DFT results

1. Sc3Co2Pd [P4/mmm]: PBEsol+DMFT maximum PM-phase persistent d-shell moment 0.333 μ_B, largest instantaneous d-shell magnetic moment 1.431 μ_B
2. MnFeTi$_3$O$_8$ [Cm]: PBEsol+DMFT (remark: not the ground state) maximum PM-phase persistent d-shell moment 4.829 μ_B, largest instantaneous d-shell magnetic moment 4.846 μ_B
3. MgTiFe$_4$ [F-43m], neutral Ti vacancy (VTi), periodic cell with 24 atoms: PBEsol+DMFT maximum PM-phase persistent d-shell moment 1.461 μ_B, largest instantaneous d-shell magnetic moment 2.208 μ_B
4. ZrCo4Cu [F-43m], Cd substituting for Cu, 1 in 4: PBEsol+DMFT maximum PM-phase persistent d-shell moment 0.574 μ_B, largest instantaneous d-shell magnetic moment 1.527 μ_B
5. ordered Fe$_2$Se$_{0.5}$S$_{2.5}$ [C2]: PBEsol+DMFT maximum PM-phase persistent d-shell moment 0.247 μ_B, largest instantaneous d-shell magnetic moment 1.632 μ_B, QP mass enhancement 1.363
6. A15 V$_3$Ge, Mo at the vanadium position (Mo$_{V}$), with 16.7% molybdenum: PBEsol+DMFT maximum PM-phase persistent d-shell moment 0.255 μ_B, largest instantaneous d-shell magnetic moment 1.877 μ_B
7. CoPt5 [P-62m], (10-10) surface, 4.1 Å film: PBEsol+DMFT maximum PM-phase persistent d-shell moment 1.883 μ_B, largest instantaneous d-shell magnetic moment 2.015 μ_B
8. CoTe (cobalt monotelluride) [P4/nmm], Br at the Te position (BrTe), 1 in every 16 substituted: PBEsol+DMFT maximum PM-phase persistent d-shell moment 0.463 μ_B, largest instantaneous d-shell magnetic moment 1.489 μ_B
9. Ba$_2$CuO$_3$ [Immm], Bi at the Cu position (BiCu), with 20% bismuth: PBEsol+DMFT maximum PM-phase persistent d-shell moment 0.339 μ_B, largest instantaneous d-shell magnetic moment 0.857 μ_B
10. HfMn2Pt9 [P4/mmm], neutral Mn vacancy, 24-atom cell: PBEsol+DMFT maximum PM-phase persistent d-shell moment 4.161 μ_B, largest instantaneous d-shell magnetic moment 4.245 μ_B
11. (11-20) RuCo$_3$ surface [P-6m2], 3.8 Å thick layer: PBEsol+DMFT maximum PM-phase persistent d-shell moment 1.383 μ_B, largest instantaneous d-shell magnetic moment 1.798 μ_B, QP mass enhancement 3.042
12. Cr$_2$GaN [P6$_3$/mmc]: PBEsol+DMFT maximum PM-phase persistent d-shell moment 0.801 μ_B, largest instantaneous d-shell magnetic moment 2.150 μ_B
13. CrP$_2$ (chromium diphosphide) [C2/m]: PBEsol+DMFT maximum PM-phase persistent d-shell moment 0.100 μ_B, largest instantaneous d-shell magnetic moment 1.835 μ_B, QP mass enhancement 1.157
14. Na3Mn2SbO6 [C2/m], neutral Sb vacancy, 48-atom cell: PBEsol+DMFT maximum PM-phase persistent d-shell moment 4.848 μ_B, largest instantaneous d-shell magnetic moment 4.863 μ_B
15. Co3Ni4 [I4/mmm]: PBEsol+DMFT maximum PM-phase persistent d-shell moment 1.111 μ_B, largest instantaneous d-shell magnetic moment 1.687 μ_B
16. CoNi$_2$ [P-3m1]: PBEsol+DMFT maximum PM-phase persistent d-shell moment 0.956 μ_B, largest instantaneous d-shell magnetic moment 1.662 μ_B, QP mass enhancement 2.322